Computed values

rhombohedral NbLaCa₂O₆ in R3, #146, -2% isotropic strain within the (0001) plane by LDA => strain energy per atom 9.266 meV/atom, average in-plane normal stress (+ tensile, − compressive) -5.366 GPa
orthorhombic AlGa₂Sb₂As in Imm2, #44 by HSE06 => calculated Eg 1.36 eV